Calculated properties

NaICl2 in R-3m by GW (G0W0 from LDA) => theoretical energy band gap 3.8 eV